DFT results

Task: estimate the HSE06 ΔSCF on r2SCAN geometries result for the H-N pair (H_i–N_S) in tungstenite (tungsten disulphide) (space group P63/mmc, #194) (2H polytype, at the measured lattice, charge 0, atom: W with 1 N at 2.10 Å and 5 S at 2.40 to 2.41 Å, 2.1 Å from the defect) (remark: such values missed their lab check, which had only other elements).
Answer: change in tungsten 4f binding energy from its perfect-crystal value 0.07 eV